First-principles data

RPBE run on isolated Al adatom on Al(111) with 0.25 ML of Co substituted into the surface layer (remark: not checked against measurements; the adatom is partly embedded, or the surface buckles under it; the clean slab's structure differs between functionals; the added element's arrangement is assumed) finished: Ea for exchange with a surface atom = 1.133 eV
RPBE run on a single Si adatom on Zr(0001) (remark: the same calculation in r2SCAN+rVV10 missed its lab check on barriers; probably depends on the cell's size; the program warned about an electronic state; the slab's magnetism may be an artefact) finished: Ea for exchange with a surface atom = 0.697 eV